First-principles data

We ran HSE06@PBE on ordered W₀.₅Mo₀.₅O₃ in Pmn2₁ and found that its calculated electronic band gap is 2.8 eV.
We ran DFT-LDA on germanium diselenide in P-3m1 and found that its mean density of states in a window of roughly ±0.4 eV centred on EF is 0.331 states/eV per atom.
We ran DFT (PBE) on a (110)-oriented surface of Mn-Co-Pd compound MnCoPd₂ in Pmmm (4.4 Å thick layer) and found that its net spin moment is 1.7 Bohr magnetons per atom.
We ran DFT (PBE) on the (110) rock-salt barium telluride surface in Fm-3m (9.8 Å thick layer) and found that its CBM depth below vacuum is 1.6 eV. When BaTe (cubic, Fm-3m) is measured, the electron affinity is 1.43 eV (298 K).
We ran SCAN on Ag substituting for Sr in cubic SrF2 in Fm-3m (1 in 8) (remark: doubtful: it includes the strain energy of another functional's geometry) and found that its substitutional energy is 9.4 eV.
When the (010) surface of In2AlPAs2 in Cm (8.4 Å film) is calculated with PBEsol+D3(BJ) (remark: doubtful: it includes the strain energy of another functional's geometry), the specific surface energy is 0.9 J/m2.
We ran DFT (PBEsol) on CdMg₃SeTe₃ in Pmm2 and found that its lattice parameter along the a axis is 4.485 Å, its lattice parameter b is 8.991 Å and its lattice parameter c is 6.309 Å.
When a neutral Ge vacancy (site 2 of 5) in SiGe7 in Pmm2 (32-atom cell, Si-rich) is calculated with DFT (PBE) (remark: doubtful), the E_form is 2.6 eV.